Crystal & Symmetry & System & Functional & Remark & Surface formation energy [J/m²] \\
\hline
Ti2W & I4/mmm & (110) surface, 9.0 Å film & SevenNet-l3i5 (machine-learned potential) & - & 1.83 \\
monoclinic NiPS (010) surface & P2$_1$/c & 10.9 Å slab & HSE12s & doubtful: it includes the strain energy of another functional's geometry & 0.20 \\